Task: estimate the RPBE//r²SCAN+rVV10 result for the reaction BuSH → SBu* + H* (by S-H scission; BuSH = butanethiol) on bare (111) face of copper (simulation cell cross-section 0.88 nm²) (remark: not checked against measurements).
Answer: reaction energy to the adsorbed products relative to the separated reactants (annealed surface) -0.15 eV

Q: What does optB88-vdW//rev-vdW-DF2 give for the reaction AlCl* → Al* + Cl* on Ru(0001) (remark: this method puts whole depositions too far uphill)?
A: The reaction energy with each species adsorbed separately is 0.19 eV.

Task: estimate the rev-vdW-DF2 result for CO<sub>2</sub>* dissociation to CO* + O* over O-precovered (12.1 nm⁻²), Si-terminated tetragonal MoSi<sub>2</sub>(112) (cell cross-section 1.24 nm^2) (remark: not checked against measurements; the surface itself rearranges; the layer rearranges into a higher form than its reference, and a lower one may exist; the layer has a lower arrangement that the search missed; may include a further rebuilding of the surface).
Answer: reaction energy with each species adsorbed separately -0.46 eV

Task: estimate the r²SCAN on r²SCAN+rVV10 geometries result for the reaction B-O + HCl → B-Cl + H-O of one molecule with one B-O bond in Si<sub>28</sub>B<sub>6</sub>P<sub>4</sub>O<sub>75</sub> glass (a borophosphosilicate with Si, B and P in the atomic proportions 14:3:2) (one representative bond, r = 1.38 Å, attacked atom B (neighbors O ×3), leaving atom O (neighbors B ×1, P ×1, bond angle 142°)) (remark: the same calculation in r2SCAN+rVV10 missed its lab check on reaction energies; the glass is a bond-switching model).
Answer: energy of reaction from the separated gas molecule and glass, negative when energetically favored 0.81 eV

Q: What does HSE06-D3(BJ)//r²SCAN+rVV10 give for the reaction O-H* + Hf(NMe2)4 → O-Hf(NMe2)3* + HNMe2 (Hf(NMe2)4 = tetrakis(dimethylamido)hafnium) at a full inhibitor layer of (dimethylamino)trimethylsilane (bound by SiMe3(NMe2) + H* → SiC3H9* + C2H7N; 2.7 per nm²), less one molecule per cell, on amorphous MoO<sub>3</sub> slab with a surface OH density of 4.1 per nm², modeling the native oxide on molybdenum (simulation cell cross-section 1.46 nm²) (remark: not checked against measurements; its electronic state is in doubt; one patch of a glass that a learned potential made)?
A: The energy of the adsorbed products relative to the separated reactants is -1.59 eV and the reaction energy between isolated reactants and isolated products is -1.45 eV.

Task: estimate the r²SCAN+rVV10 result for the reaction Mo(C6H6)2 → C12H11Mo* + H* (by C-H scission) at a full inhibitor layer of (dimethylamino)trimethylsilane (bound by SiMe3(NMe2) → SiC5H14N* + ½ H2; 2.0 per nm²) on bare (110) face of tungsten (simulation cell cross-section 1.48 nm²) (remark: not checked against measurements; a structure isn't fully relaxed; no path to this product was searched; the inhibitors move aside, over an unknown barrier).
Answer: energy of the adsorbed products relative to the separated reactants -1.91 eV

Q: What does r²SCAN+rVV10 give for the reaction [C6H6N]* + Hf(NMe2)4 → NMe2* + [C6H6N]Hf(NMe2)3 (Hf(NMe2)4 = tetrakis(dimethylamido)hafnium) at a full inhibitor layer of aniline (bound by aniline + OH* → C6H6N* + H2O; 3.6 per nm²), less one molecule per cell, on OH-terminated wz-CoO(0001), 5.7 bridge-bonded OH per nm², a model for cobalt's native oxide (simulation cell cross-section 1.40 nm²) (remark: not checked against measurements; in the adsorbed product the ligand only bridges to the surface)?
A: The energy of the adsorbed products relative to the separated reactants is -1.15 eV.

Task: estimate the RPBE//rev-vdW-DF2 result for NH<sub>3</sub>(a) → NH<sub>2</sub>(a) + H(a) on the Rh(111) facet (remark: not checked against measurements).
Answer: reaction energy with each species adsorbed separately 0.29 eV

Q: What does ωB97M-V//r²SCAN+rVV10 give for the reaction Si-H* + BCl3 → Si-BCl2* + HCl on H/Si(110) (1 H on each first-layer Si) (simulation cell cross-section 1.25 nm²) (remark: not checked against measurements)?
A: The energy of the adsorbed products relative to the separated reactants is 0.65 eV, the reaction energy between isolated reactants and isolated products is 0.81 eV and the reaction energy for desorption of the gaseous product is 0.16 eV.

Task: estimate the RPBE//rev-vdW-DF2 result for the dissociation step *HCOOH → *HCO + *OH on F/Mo(110) with 10.7 F atoms per nm² already on the surface (cell cross-section 1.12 nm^2) (remark: not checked against measurements; the layer rearranges into a higher form than its reference, and a lower one may exist; the layer has a lower arrangement that the search missed).
Answer: reaction energy with each species adsorbed separately -1.40 eV

Q: What does optB88-vdW//r²SCAN+rVV10 give for the reaction Si-H* + SiMe3(NMe2) → Si-SiMe3* + HNMe2 (SiMe3(NMe2) = (dimethylamino)trimethylsilane) on SiO<sub>2</sub>(101) in the α-cristobalite phase functionalized with Si-H groups at 4.9 nm⁻² (simulation cell cross-section 1.63 nm²) (remark: not checked against measurements)?
A: The energy of the adsorbed products relative to the separated reactants is 0.13 eV, the reaction energy between isolated reactants and isolated products is 0.38 eV and the reaction energy for desorption of the gaseous product is 0.25 eV.

Task: estimate the HSE06-D3(BJ)//r²SCAN+rVV10 result for the reaction O-H* + HfCp(NMe2)3 → O-Hf(C5H5)(NMe2)2* + HNMe2 (HfCp(NMe2)3 = (cyclopentadienyl)tris(dimethylamido)hafnium) at a full inhibitor layer of butylamine (bound by BuNH2 + OH* → C4H10N* + H2O; 4.2 per nm²) on amorphous HfO<sub>2</sub> with 6.7×10¹⁴ OH/cm² (simulation cell cross-section 1.19 nm²) (remark: not checked against measurements; a surface atom is drawn up, over an unknown barrier; one patch of a glass that a learned potential made; the separated products may be too high).
Answer: reaction energy between isolated reactants and isolated products 1.74 eV